Calculated properties

| Formula | Symmetry | Functional | Result |
|---|---|---|---|
| Sr3Cu2Sn7 | Cmmm | DFT-r2SCAN | average QTAIM atomic volume of Sr 20.0 Å³; average QTAIM atomic volume of Cu 18.5 Å³; average QTAIM atomic volume of Sn 31.7 Å³ |
| orthorhombic BiSbSe3 | - | r²SCAN+rVV10 | average QTAIM atomic volume of Bi 24.8 Å³; average QTAIM atomic volume of Sb 24.0 Å³; average QTAIM atomic volume of Se 30.4 Å³ |
| MnYGe | P4/nmm | DFT-r2SCAN | average QTAIM atomic volume of Y 17.5 Å³; average QTAIM atomic volume of Mn 14.7 Å³; average QTAIM atomic volume of Ge 27.9 Å³ |
| Cs4Bi2O5 | Cm | r²SCAN+rVV10 | average QTAIM atomic volume of Cs 35.6 Å³; average QTAIM atomic volume of Bi 31.2 Å³; average QTAIM atomic volume of O 18.6 Å³ |